First-principles data

Crystal & Space group & System & Functional & Work function Φ [eV] \\
\hline
silicon dicarbide (SiC$_2$) & P$\bar{3}$m1 & (10$\bar{1}$1) facet, film 11.9 angstroms in thickness & DFT (PBEsol) & 4.47 \\